First-principles data

We ran ωB97M-V//ωB97X-D3(BJ) on the gas-phase dissociative electron attachment e⁻ + ZrF(NH2) → Zr(NH2)⁻ + F (remark: not checked against measurements; a ground state's spin is unsure) and found that its thermochemical reaction threshold ΔE(0 K) is 6.16 eV.
We ran PBE0-D3(BJ) on r²SCAN+rVV10 geometries on the reaction P-O + H2O → P-OH + H-O of one molecule with one P-O bond in Si28B6P4O75 model of BPSG with three B and two P for every 14 Si (for cleavage of one typical 1.57 Å bond between the P under attack (bound to 4 O) and the departing O (bound to 1 P and 1 Si, bond angle 127°)) (remark: not checked against measurements; the glass is a bond-switching model; other bonds change too) and found that its energy of the pre-reaction complex relative to the gas-phase molecule and the bare glass is -0.35 eV.
When the reaction O-H* + Mo(NMe2)4 → O-Mo(NMe2)3* + HNMe2 (Mo(NMe2)4 = tetrakis(dimethylamido)molybdenum) on native copper oxide modeled as Cu2O(100) with 5.6 bridging OH nm⁻² (10 Pa gas pressure, 1.43 nm² cell) is calculated with transition-state theory on r²SCAN+rVV10 (remark: this method missed its lab check on sticking probabilities), the log10(r_net / s⁻¹) per site at 150 °C, competing reactions neglected is 4.1, the log10(r_net / s⁻¹) per site at 250 °C, competing reactions neglected is 3.4, the log10(r_net / s⁻¹) per site at 350 °C, competing reactions neglected is 2.4 and the log10(r_net / s⁻¹) per site at 450 °C, competing reactions neglected is 1.6.
We ran DD-RSH-CAM on Cd on a lattice site in C [Fd-3m, no. 227] and found that its (+/0) donor level above the valence band is 1.85 eV, its (+/0) donor level below the conduction band is 3.71 eV, its (0/−) acceptor level above the valence band is 2.71 eV and its (0/−) acceptor level below the conduction band is 2.84 eV.
We ran PBEsol on rescaled r²SCAN geometries (VASP) on Sb vacancy at the (111) intrinsic stacking fault in InSb [F-43m, no. 216] (charge state +1) (remark: not checked against measurements; the reference site may not be converged; uncertain by about 0.005 eV from the potential step across the fault) and found that its dopant segregation energy at the site closest to the fault plane, taken from the side of the polar fault with the lower dopant energy, negative values meaning segregation is favored is -0.056 eV.
We ran PBEsol on r²SCAN geometries on one impact of a neutral 6.8 eV Xe atom on bare Pt(111) (incident at 45° from the normal, on a line that passes 1.09 Å from Pt at the top and 1.00 Å from Pt at the top, slab at 0 K, at the moment of the greatest force on the projectile) (remark: not checked against measurements; one trajectory, not a mean) and found that its potential energy referenced to the undisturbed surface and a distant projectile is 2.56 eV.
We ran r²SCAN-D4/SMD//B3LYP-D4 on the aqueous reaction Si(CH3)2F-OSiH3 + H2O (Si–O cleavage, low-k organosilicate cluster model) (in neat water with 3 additional explicit waters, associative route) (remark: this method missed its lab check; the change with temperature is unreliable; a lower path may exist) and found that its log10 of the Eyring rate constant per bond (s⁻¹) in pure water at 80 °C is -2.6 and its log10 of the Eyring rate constant per bond (s⁻¹) in pure water at 160 °C is -1.5.
We ran r2SCAN meta-GGA on Sn at the symmetric Σ7 (21-30)[0001] tilt GB in hexagonal close-packed Ru (substitutional at Ru site, 3.28 solute atoms/nm²) and found that its nearest-neighbour Sn–Ru spacing (minimum) is 2.73 Å, its Q_Bader of solute Sn is 0.60 e and its additional expansion perpendicular to the boundary plane vs. the clean boundary is 0.16 Å.
When zinc-doped Hf0.5Zr0.5O2, antipolar orthorhombic phase (Pbca), 6.25% of cation sites doped, 3.12% of oxygen sites vacant as compensation (σ = 0, single SQS configuration, Hf15Zr15Zn2O62) is calculated with r²SCAN+rVV10, the ECN of O is 3.4 and the mean O bond length is 2.131 Å.
We ran HISS on a single N-for-O substitution in an amorphous oxide with cation composition In:Ga:Zn = 1:1:2 (oxygen site, original nearest neighbors: Zn 1.97 Å, In 2.12 Å, In 2.17 Å, In 2.30 Å) (remark: a learned potential made the glass; not checked against measurements, and a related check on crystals missed; a single hole may be bound too weakly; one site in one model) and found that its effective U parameter (correlation energy) is -0.14 eV.
We ran binary-encounter-Bethe (BEB) theory on Hartree-Fock orbitals with an ωB97M-V threshold on gaseous VF (name: vanadium monofluoride) (remark: not checked against measurements; Hartree-Fock's electronic state may differ from DFT's) and found that its total electron-impact ionization cross section at 8 eV is 0.148 Å², its total electron-impact ionization cross section at 10 eV is 0.615 Å², its total electron-impact ionization cross section at 12 eV is 0.997 Å², its total electron-impact ionization cross section at 15 eV is 1.53 Å², its total electron-impact ionization cross section at 20 eV is 2.49 Å² and its total electron-impact ionization cross section at 30 eV is 3.68 Å².
When a shorted capacitor of wurtzite AlN (0001) between Ru(0001) electrodes (8 cation planes thick, hcp Ru strained to fit the film, abrupt single-domain model) is calculated with HSE06 band edges on the r²SCAN+rVV10 line-up (remark: this method missed its lab check; sensitive to the k-mesh), the conduction-band offset from the electrode Fermi level (P away from the interface) is 3.13 eV, the n-type Schottky barrier with polarisation pointing towards the interface is 3.28 eV, the φBp at the interface where P points from the electrode into the film is 2.54 eV and the φBp at the interface where P points from the film into the electrode is 2.39 eV.
When B bound to a monovacancy in Ir [Fm-3m, no. 225] is calculated with r²SCAN+rVV10 on rescaled r²SCAN geometries (remark: not checked against measurements), the log10 of the vacancy-to-host-atom ratio at which half of the boron is trapped at 100 °C is -17.4, the log10 of the vacancy-to-host-atom ratio at which half of the boron is trapped at 400 °C is -10.2 and the log10 of the vacancy-to-host-atom ratio at which half of the boron is trapped at 800 °C is -6.8.
When an In atom (bonded to 5 O; to 6 O without the defect; 2.33 Å from the defect) at an O vacancy (charge +2; the missing O was bonded to 3 In and 1 Ga; nearest metals In at 2.2 Å, In at 2.3 Å, In at 2.4 Å, Ga at 2.4 Å and In at 3.1 Å) in amorphous phase of In-Ga-Zn-O with 4:1:1 cation stoichiometry is calculated with HSE06 on r²SCAN geometries (remark: such values missed their lab check, which had only other elements; a learned potential made the glass; the sign means little, as η is near 1), the C_Q(¹¹⁵In) is 127 MHz.
When the Si-terminated ZrSi2(021) surface with an adsorbed layer of atomic zirconium (lattice constants c < a < b) (periodic surface cell of 0.92 square nanometres) is calculated with r²SCAN+rVV10//rev-vdW-DF2 (remark: not checked against measurements; the surface itself rearranges; at best metastable in rev-vdW-DF2; may be too high, as it was run without spin; may be far too high, as forms that rebuild the surface were set aside), the E_f per adsorbate at 13.1 nm⁻² (average, referenced to bulk Zr) is -0.02 eV.
We ran r2SCAN meta-GGA on wurtzite AlN doped with 16.7% Sc on the cation sites ((0001) film, in-plane biaxial strain +1%, a single quasi-random Al40Sc8N48 configuration, best (lowest) unconstrained path found for reversing P in 48 f.u.) (remark: not checked against measurements) and found that its ferroelectric switching barrier is 70.6 meV per formula unit.
We ran one-shot HSE06 on r²SCAN+rVV10 orbitals and geometries on a free-standing (011) slab of polar orthorhombic (Pca21) Hf0.5Zr0.5O2 with 5 cation layers (polar c axis, layer-by-layer Hf/Zr ordering, no adsorbates) (remark: not checked against measurements) and found that its E_rel of the parent crystal (reference: bulk monoclinic P21/c) is 66.1 meV per cation.
We ran rev-vdW-DF2 on Cu single atom + V_S(top) + V_S(bottom), same column, in free-standing 1H-NbS2 monolayer (remark: the same calculation in r2SCAN+rVV10 missed its lab check) and found that its adsorption energy at the most stable site, relative to the isolated atom (positive = bound) is 3.51 eV, its ΔETS for atom permeation, referenced to the gas-phase atom is -2.28 eV, its energy at the most stable site relative to bulk Cu is 0.09 eV, its transition-state energy for passing through the sheet, relative to bulk Cu is 1.31 eV, its lowest-energy-site energy with respect to an adatom on the pristine monolayer is -0.20 eV and its energy at the top of the pass-through path measured from the adatom state on the pristine monolayer is 1.02 eV.
When a freestanding AlN thin film with (100) surfaces and 5 cation layers derived from the Fm-3m rocksalt structure (without adsorbed species) is calculated with HSE06 on r²SCAN+rVV10 geometries (remark: not checked against measurements), the surface formation energy (mean of both faces) is 1.49 J/m2, the ΔE vs. bulk WZ (P63mc) is 615.1 meV per cation, the energy of the crystal that it was cut from relative to the bulk wurtzite (P63mc) phase is 313.3 meV per cation and the abs(E_vac(top face) − E_vac(bottom face)) is 0.00 eV.
We ran r2SCAN meta-GGA on amorphous Ru50Ta50 with one Ta atom replaced by V (mean value over the sites sampled) (remark: a learned potential made the glass) and found that its atoms-in-molecules (AIM) charge on V is 0.91 e, its V_Bader(V) is 11.1 Å³, its magnetic moment on V is 0.6 Bohr magnetons and its shortest interatomic distance from V is 2.54 Å.
We ran HSE06 (relaxed in HSE06) + transition-state theory with r²SCAN prefactors on V_O in amorphous In-Ga-Zn-O (In:Ga:Zn = 4:2:3 at. ratio) (168-atom cell, configuration 3) (remark: a learned potential made the glass; not checked against measurements; corrected for the glass's own relaxation) and found that its log D (base 10, D in cm²/s) for the +2 charge state at 100 °C is -22.8, its log D (base 10, D in cm²/s) for the +2 charge state at 200 °C is -18.0, its log D (base 10, D in cm²/s) for the +2 charge state at 300 °C is -14.8 and its log D (base 10, D in cm²/s) for the +2 charge state at 400 °C is -12.6.
We ran r2SCAN meta-GGA on a regular C-C bond with added H near the interface of SiO2 on the polar faces of 4H-SiC (model 4) (depth 1.1 Å in the 4H-SiC, SiO2 on Si-face (0001), interface 1) (remark: one site in one model; the passivant doesn't stay bonded at the defect; not checked against measurements) and found that its binding energy (positive if bound) relative to interstitial H 7.2 Å into the 4H-SiC (Fermi level at the VBM of 4H-SiC) is 1.43 eV.
When the etch step *TiCl2 + *O + HF(g) + H2O(g) → *TiCl2-F + *O-H + H2O(g) (HF splitting its H-F bond over TiCl2 and O, with H2O as the proton's relay) on chlorinated rutile TiO2(110), with 2.6 terminal Cl and 2.6 bridging Cl per nm² (at a site where one Ti atom starts bonded to O at 1.83, O at 1.84, O at 1.96, O at 2.01, Cl at 2.47, Cl at 2.50 Å, 1.15 nm² cell) is calculated with rev-vdW-DF2//r²SCAN+rVV10 (remark: not checked against measurements; a barrierless path may exist; a higher saddle may lie on the way; includes the strain of a crowded layer; sensitive to the slab's thickness; the barrier may be largely the molecule's release from another site; the saddle covers only a later part of the step), the barrier height measured from the adsorbed state is 0.89 eV and the energy of the TS referenced to the separated reactants is -1.04 eV.
When the gas-phase oxidative addition of H2O to Ni(CO)3 to form NiH(OH)(CO)3 is calculated with ωB97M-V//ωB97X-D3(BJ) (remark: this method missed its lab check on transition metals' reaction enthalpies), the enthalpy change of the reaction at 298 K is 128.0 kJ/mol, the molar Gibbs energy change on reaction at 100 °C and a pressure of 1 bar is 175.0 kJ/mol, the molar Gibbs energy change on reaction at 200 °C and a pressure of 1 bar is 188.0 kJ/mol, the molar Gibbs energy change on reaction at 300 °C and a pressure of 1 bar is 200.8 kJ/mol and the molar Gibbs energy change on reaction at 400 °C and a pressure of 1 bar is 213.5 kJ/mol.